First-principles data

| Formula | Symmetry | System | Functional | Remark | Result | expt. |
|---|---|---|---|---|---|---|
| 3R beta-CuCNS | - | - | PBEsol | - | lattice constant a 3.761 Å; lattice constant c 16.30 Å; density 3.033 g/cm³; mean distance to the nearest neighbour 1.468 Å | a = 3.856, c = 16.453 Å (β, 3R, single crystal, X-ray diffraction); CuCNS (phase not stated): density = 2.85 g/cm³ (described as amorphous powder) |
| Co3Ni2Si10 | C2/m, no. 12 | - | r2SCAN+rVV10 | doubtful: it includes the strain energy of another functional's geometry | energy of formation -0.4 eV per atom | - |
| NbMo3N4 | P-6m2, no. 187 | P-6m2 order with 6% unlike pairs | MACE-MPA-0 (machine-learned potential) | - | energy relative to the P-3m1 order -2.822 meV/atom | - |
| Hf4CN3 | C2/m, no. 12 | C2/m order with 42% unlike pairs | PET-OMAD-S (machine-learned potential) | - | energy of formation -1.8 eV per atom | - |
| HfNbMo2 | P2/m, no. 10 | - | PET-MAD-S 1.6 (machine-learned potential) | - | lowest optical phonon at the zone centre (negative if imaginary) 111.4 cm⁻¹ | - |
| rutile-type TeO2 | - | - | r²SCAN | doubtful: it includes the strain energy of another functional's geometry | energy relative to the P41212 structure 313.5 meV/atom | - |
| YAlB2N4 | Pm | - | PET-OMat-S (machine-learned potential) | without LO-TO splitting | top optical phonon 1191 cm⁻¹ | - |
| ordered In0.25Ga0.75Se0.75S0.25 | P3m1, no. 156 | +1% uniaxial strain along [0001] | r2SCAN+rVV10 | - | hole mass (harmonic mean over directions) 0.351 m_e | - |